DFT results

[HSE06 ΔSCF on r2SCAN+rVV10 geometries] a-SiO2 (4.1 OH/nm²), C atom (in C4H12N, which has no bond to the surface; bonded to 3 H and C; 2.0 Å below the adsorbate-free surface's top heavy atom) of reacted HNEt2 (turned into C4H12N (with H from the slab, with no bond to the surface)), adsorption density 0.69 nm⁻² (remark: not checked against measurements; one small patch, and a learned potential made the glass; the surface is metastable, as it has a lower form; other products may be lower): core-level C 1s binding-energy shift (relative to C bonded to 3 H and C in gaseous HNEt2) = -0.14 eV